{"compound": "isolated neutral Se–Rh diatomic system", "system": "lowest-energy electronic solution found, head-on encounter, energy as E_CM", "method": "scalar-relativistic LDA", "remark": "not checked against measurements", "internuclear separation at closest approach for E = 1000 eV [Å]": 0.635, "internuclear separation at closest approach for E = 3000 eV [Å]": 0.4586}
{"compound": "isolated neutral Hg–Pb diatomic system", "system": "lowest-energy electronic solution found, head-on encounter, energy as E_CM", "method": "scalar-relativistic PBE0", "remark": "not checked against measurements", "internuclear separation at closest approach for E = 300 eV [Å]": 1.074, "internuclear separation at closest approach for E = 1000 eV [Å]": 0.813, "internuclear separation at closest approach for E = 3000 eV [Å]": 0.608}
{"compound": "an isolated pair of neutral Zn and Ru atoms", "system": "lowest electronic state found, head-on collision, by centre-of-mass energy", "method": "scalar-relativistic LDA", "remark": "not checked against measurements", "internuclear separation at closest approach for E = 1000 eV [Å]": 0.610, "internuclear separation at closest approach for E = 3000 eV [Å]": 0.4379}
{"compound": "isolated neutral Cu–I diatomic system", "system": "lowest-energy electronic solution found, head-on encounter, energy as E_CM", "method": "scalar-relativistic Hartree-Fock", "remark": "not checked against measurements", "internuclear separation at closest approach for E = 1000 eV [Å]": 0.637, "internuclear separation at closest approach for E = 3000 eV [Å]": 0.4569}
{"compound": "isolated neutral Rb–Sn diatomic system", "system": "lowest-energy electronic solution found, head-on encounter, energy as E_CM", "method": "scalar-relativistic ωB97M-V", "remark": "not checked against measurements", "internuclear separation at closest approach for E = 1000 eV [Å]": 0.687, "internuclear separation at closest approach for E = 3000 eV [Å]": 0.4824}
{"compound": "an isolated pair of neutral Rb and Pb atoms", "system": "lowest electronic state found, head-on collision, by centre-of-mass energy", "method": "scalar-relativistic r²SCAN", "remark": "not checked against measurements", "internuclear separation at closest approach for E = 300 eV [Å]": 0.984, "internuclear separation at closest approach for E = 1000 eV [Å]": 0.729, "internuclear separation at closest approach for E = 3000 eV [Å]": 0.528}
{"compound": "isolated neutral Lu–Ir diatomic system", "system": "lowest-energy electronic solution found, head-on encounter, energy as E_CM", "method": "scalar-relativistic Hartree-Fock", "remark": "not checked against measurements", "internuclear separation at closest approach for E = 300 eV [Å]": 0.979, "internuclear separation at closest approach for E = 1000 eV [Å]": 0.756, "internuclear separation at closest approach for E = 3000 eV [Å]": 0.577}
{"compound": "an isolated pair of neutral V and La atoms", "system": "lowest electronic state found, head-on collision, by centre-of-mass energy", "method": "scalar-relativistic LDA", "remark": "not checked against measurements", "internuclear separation at closest approach for E = 1 eV [Å]": 1.676, "internuclear separation at closest approach for E = 3 eV [Å]": 1.624, "internuclear separation at closest approach for E = 10 eV [Å]": 1.501, "internuclear separation at closest approach for E = 30 eV [Å]": 1.324, "internuclear separation at closest approach for E = 100 eV [Å]": 1.077, "internuclear separation at closest approach for E = 300 eV [Å]": 0.850}
{"compound": "an isolated pair of neutral Al and Rb atoms", "system": "lowest electronic state found, head-on collision, by centre-of-mass energy", "method": "scalar-relativistic r²SCAN", "remark": "not checked against measurements", "internuclear separation at closest approach for E = 1 eV [Å]": 2.304, "internuclear separation at closest approach for E = 3 eV [Å]": 2.025, "internuclear separation at closest approach for E = 10 eV [Å]": 1.664, "internuclear separation at closest approach for E = 30 eV [Å]": 1.349, "internuclear separation at closest approach for E = 100 eV [Å]": 1.013, "internuclear separation at closest approach for E = 300 eV [Å]": 0.728}
{"compound": "isolated neutral Sc–Ti diatomic system", "system": "lowest-energy electronic solution found, head-on encounter, energy as E_CM", "method": "scalar-relativistic ωB97M-V", "remark": "not checked against measurements", "internuclear separation at closest approach for E = 1000 eV [Å]": 0.486, "internuclear separation at closest approach for E = 3000 eV [Å]": 0.3247}
{"compound": "isolated neutral H–Rb diatomic system", "system": "lowest-energy electronic solution found, head-on encounter, energy as E_CM", "method": "scalar-relativistic ωB97M-V", "remark": "not checked against measurements", "internuclear separation at closest approach for E = 1 eV [Å]": 1.502, "internuclear separation at closest approach for E = 3 eV [Å]": 1.341, "internuclear separation at closest approach for E = 10 eV [Å]": 1.050, "internuclear separation at closest approach for E = 30 eV [Å]": 0.763, "internuclear separation at closest approach for E = 100 eV [Å]": 0.506, "internuclear separation at closest approach for E = 300 eV [Å]": 0.3132}
{"compound": "an isolated pair of neutral Mo and Hg atoms", "system": "lowest electronic state found, head-on collision, by centre-of-mass energy", "method": "scalar-relativistic LDA", "remark": "not checked against measurements", "internuclear separation at closest approach for E = 1 eV [Å]": 2.214, "internuclear separation at closest approach for E = 3 eV [Å]": 2.049, "internuclear separation at closest approach for E = 10 eV [Å]": 1.794, "internuclear separation at closest approach for E = 30 eV [Å]": 1.524, "internuclear separation at closest approach for E = 100 eV [Å]": 1.225, "internuclear separation at closest approach for E = 300 eV [Å]": 0.977}
{"compound": "an isolated pair of neutral Y and Pb atoms", "system": "lowest electronic state found, head-on collision, by centre-of-mass energy", "method": "scalar-relativistic ωB97M-V", "remark": "not checked against measurements", "internuclear separation at closest approach for E = 300 eV [Å]": 0.991, "internuclear separation at closest approach for E = 1000 eV [Å]": 0.738, "internuclear separation at closest approach for E = 3000 eV [Å]": 0.535}
{"compound": "isolated neutral He–Fe diatomic system", "system": "lowest-energy electronic solution found, head-on encounter, energy as E_CM", "method": "scalar-relativistic ωB97M-V", "remark": "not checked against measurements", "internuclear separation at closest approach for E = 1000 eV [Å]": 0.2191, "internuclear separation at closest approach for E = 3000 eV [Å]": 0.1178}
{"compound": "isolated neutral Sn–Ta diatomic system", "system": "lowest-energy electronic solution found, head-on encounter, energy as E_CM", "method": "scalar-relativistic r²SCAN", "remark": "not checked against measurements", "internuclear separation at closest approach for E = 300 eV [Å]": 0.982, "internuclear separation at closest approach for E = 1000 eV [Å]": 0.737, "internuclear separation at closest approach for E = 3000 eV [Å]": 0.543}
{"compound": "an isolated pair of neutral As and Tl atoms", "system": "lowest electronic state found, head-on collision, by centre-of-mass energy", "method": "scalar-relativistic ωB97M-V", "remark": "not checked against measurements", "internuclear separation at closest approach for E = 300 eV [Å]": 0.939, "internuclear separation at closest approach for E = 1000 eV [Å]": 0.695, "internuclear separation at closest approach for E = 3000 eV [Å]": 0.510}